{"compound": "wurtzite CdS", "space_group": "P6_3mc", "system": "H in an interstitial position", "method": "r2SCAN+rVV10", "distance from the H atom to its nearest neighbour, S (charge +1) [Å]": 1.35}